Compound	Case	Functional	Remark	Result
Mn_6/1T-HfS2 (monolayer)	lowest flat-lying form	r2SCAN+rVV10	the flat form isn't level	shortest Mn-Mn distance in the cluster 2.65 angstrom; nearest-neighbour distance to surface S 2.25 angstrom; Σq_Bader over the cluster atoms 3.50 e; cluster net spin magnetic moment from Hirshfeld analysis 5.7 μ_B; binding energy of the cluster to the surface, relative to the free cluster in the same frozen geometry (positive if bound) 8.19 eV
5-atom Mn cluster on TiN(111) capped by 1 ML F occupying the N sites of the following layer	lowest heaped or upright form	r2SCAN+rVV10	an idealized termination	shortest Mn-Mn distance in the cluster 2.60 angstrom; nearest-neighbour distance to surface F 2.10 angstrom; Σq_Bader over the cluster atoms 0.99 e; cluster net spin magnetic moment from Hirshfeld analysis 3.7 μ_B; binding energy of the cluster to the surface, relative to the free cluster in the same frozen geometry (positive if bound) 1.50 eV